Q: What does PBEsol give for HfTi2Ru3Al6 in Imm2, no. 44?
A: The bulk modulus is 169 GPa.

Task: estimate the PBEsol+D3 result for InAl2NAs2 in P3m1 (-1.5% biaxial strain in the (0001) plane).
Answer: calculated band gap 0.00 eV

Q: What does SOGGA11 give for SrBe2P2 in I4/mmm, no. 139?
A: The elastic constant C13 is 31.51 GPa, the elastic constant C33 is 112.7 GPa, the elastic constant C44 is 25.60 GPa, the Poisson's ratio (Hill average) is 0.258, the longitudinal speed of sound in a polycrystal is 5.971 km/s and the transverse speed of sound in a polycrystal is 3.409 km/s.

Task: estimate the LDA result for Ca3AlO in Pm-3m (-0.5% uniaxial strain along [110]) (remark: doubtful: the k-mesh, or the interpolation on it, may be too coarse; without LO-TO splitting).
Answer: highest zone-center phonon 311 cm⁻¹

Q: What does TASK give for BeHgSi2P4 in I-4, no. 82?
A: The electron effective mass is 0.34 electron masses.

Task: estimate the MS2 result for CaNiAuSi2 in I-4m2, no. 119.
Answer: density of states within about 0.2 eV of the Fermi level 0.519 states/eV per atom

Task: estimate the PBEsol+DMFT result for VGaF6 in R-3, no. 148 (lattice parameters set to NiGaF6 values).
Answer: largest lasting moment of a d shell in the paramagnet 1.969 μB and largest instantaneous moment of a d shell 2.083 μB

Q: What does PBEsol give for dinickel silicide in Fm-3m, no. 225 (lattice parameters set to Ir2Si values)?
A: The density of states within about 0.2 eV of the Fermi level is 0.810 states/eV per atom, the mean Fermi velocity is 3.992 10⁵ m/s and the largest spin moment on one atom is 0.000 μB.